Simulation summary

formula	symmetry	case	functional	result
4H-SiC	P63mc	(10-10)-oriented surface, 8.0 Å film, hydrogen-capped	HSE03	electron affinity 2.0 eV
YSc2InN4	Pmmm	O dopant on a N site (O_N) (next to 2 In, 2 Sc and 2 Y), 1 in 16	PBEsol	a 3.268 Å; lattice parameter b 4.663 Å; c 6.458 Å; average distance from the dopant site to its 6 nearest neighbors 2.356 Å; relative change in volume per atom -0.296 %
MoAs	P63/mmc	-	MACE-MPA-0 (machine-learned potential)	formation energy -0.2 eV/atom
WNb	Cmmm	(100) surface, 9.6 Å film	LDA	near-Fermi-level density of states (DOS, window half-width ≈ 0.2 eV) 1.216 states/eV per atom